compound; symmetry; case; functional; remark; result
InPdPtY; -; slab cut parallel to the (110) plane, film thickness ~12 Å; PBEsol; -; average DOS within approximately ±0.2 eV of the Fermi level 0.541 states/eV per atom
BiSeBr; P63mc; sheet, 3 layers; PBEsol+D3; doubtful; ionization energy 6.47 eV